DFT results

## loss of one H atom from adsorbed CNH to the surface, forming CN* and H*, on Si-terminated TiSi2 (C54) (111)
r2SCAN+rVV10//rev-vdW-DF2 results
remark: not checked against measurements; the surface itself rearranges
reaction energy (each species adsorbed separately): 0.06 eV

## the reaction Al(N(CH3)2)2* + TiF4* → Al(N(CH3)2)2F* + TiF3* on Al-terminated γ-TiAl(110)
harmonic transition-state theory on RPBE//rev-vdW-DF2 results
remark: may include the slab's own magnetism
log10 of the backward rate constant in s⁻¹ (300 °C, per site at unit coverages): 10.9

## gaseous RhHF5
ωB97M-V//ωB97X-D3(BJ) results
remark: the doublet is spin-contaminated, so the true gap may be twice this; a species has a lower, rearranged form
energy of the doublet relative to the quartet: 28.7 kJ/mol

## HBr* → Br* + H* on Br-precovered Mo(110) (6.2 Br atoms/nm²), simulation cell of 1.12 nm² in the surface plane
optB88-vdW//rev-vdW-DF2 results
remark: not checked against measurements
reaction energy (each species adsorbed separately): -2.17 eV

## non-polar orthorhombic (Pbcn) HfO2 with Al on 12.5% of the cation sites and compensating vacancies on 3.12% of the O sites, with the dopants filling adjacent cation planes in turn, normal to the polar phase's c axis, stress-free, Hf28Al4O62 cell
r2SCAN+rVV10 results
mean Bader charge of Al: 2.59 e
mean Bader charge of Hf: 2.73 e
mean Bader charge of O: -1.40 e

## bixbyite indium(III) oxide (space group Ia-3, No. 206), substitutional Co impurity at the In site, most stable configuration of each charge state
DD-r2SCAN results
remark: the supercell may bias an open shell's anisotropy; not checked against measurements
slope of the formation energy with tensile biaxial strain in the (001) plane (charge +1, Fermi level at the valence band top): 133 meV/%
slope of the formation energy with tensile strain under uniaxial stress along [110] (charge +1, Fermi level at the valence band top, minimum over orientations): 31 meV/%
slope of the formation energy with tensile strain under uniaxial stress along [110] (charge +1, Fermi level at the valence band top, maximum over orientations): 61 meV/%

## dissociation of adsorbed CHCCHC into 2 adsorbed CHC on Ru(10-15)
r2SCAN+rVV10//rev-vdW-DF2 results
remark: not checked against measurements
reaction energy (each species adsorbed separately): -1.12 eV

## [Co(HO2)(H2O)5]⁺ dissolved in water, octahedral, quartet, ligand bound by 1 O, protonated at O; ligand, in any protonation state: peroxide
ωB97M-V/SMD//B3LYP-D4 with 12 explicit outer waters results
total intrinsic atomic orbital charge on the outer waters: 0.30 e

## monoclinic hafnia (space group P21/c, No. 14), substitutional Ba impurity at the Hf site, spin state with total moment 0 μB for defect charge 0 and 1 μB for defect charge -1
HISS results
remark: one charge is never the lowest (negative U)
mass-weighted displacement ΔQ between the charge states (0/-1): 4.69 amu^½ Å
largest displacement of an atom between the charge states (0/-1): 0.47 Å

## the second transition state in the aqueous cleavage of the Si-N bond of Si(NH2)3-N(SiH3)2 (a cluster model of silicon nitride) by HF with H3O⁺, 3 further explicit waters, etchant at 1 mol/L, its parts already together, associative path; at this point: 2 H transfers
ωB97M-V/SMD//B3LYP-D4 results
Si-N Wiberg bond order (bond to the leaving group): 0.74
intrinsic atomic orbital charge on the central Si: 1.71 e
intrinsic atomic orbital charge on the leaving N: -1.33 e

## solid Nb(NtBu)(NMe2)3, molecular solid with R-3 symmetry, 2-formula-unit primitive cell, idealized ordered version of a disordered crystal
rev-vdW-DF2 results
remark: this method missed its lab check on differences between like compounds; melting and decomposition are ignored; this method overstates metal-organics' vapor pressures, on average over tenfold; this functional's sublimation energies depend on the pseudopotentials
log10 of the vapor pressure in Pa (25 °C): -0.6
log10 of the vapor pressure in Pa (75 °C): 1.8
log10 of the vapor pressure in Pa (125 °C): 3.6
sublimation temperature at a vapor pressure of 1 Torr: 355 K

## low-cristobalite SiO2 (101) facet terminated by single silanols at 4.9/nm², C atom (in C9H27N3Sn; bonded to H, 2 C and Sn) of reacted Sn(iPr)(NMe2)3 (turned into C9H27N3Sn (with H2 from the slab, on O)), areal coverage of 0.61 per square nanometer
r2SCAN+rVV10 results
remark: other products may be lower
bond length C-H: 1.09 Å
shortest bond length C-C: 1.52 Å
longest bond length C-C: 1.53 Å
bond length C-Sn: 2.18 Å
height above the adsorbate-free surface's top heavy atom: 1.9 Å